Calculated properties

| crystal | symmetry | functional | remark | result |
|---|---|---|---|---|
| YbPaO3 | Pnma | r²SCAN | - | volume 15.1 Å³ per atom |
| Tm3Y13O24 | P1 | r²SCAN | 4f moments left out | magnetic moment 0.00 μB per atom |